Compound & Symmetry & Case & Theory & Remark & Density of states within about 0.4 eV of the Fermi level [states/eV per atom] \\
\hline
tetragonal CoRuAl$_2$ & P4/mmm, #123 & superlattice period 1 + 1 & DFT (PBE) & doubtful & 0.593 \\